First-principles data

PBE0-D3(BJ) run on gaseous Ag(hfac)(PEt3), hfac: hexafluoroacetylacetonato finished: d_min(Ag-O), central atom to ligand = 2.180 Å, d_max(Ag-O), center to ligand = 2.329 Å, d_Ag-P (central atom-ligand bond) = 2.318 Å, intrinsic atomic orbital (IAO) charge of the central Ag atom = 0.56 e, QTAIM charge on the central Ag = 0.46 e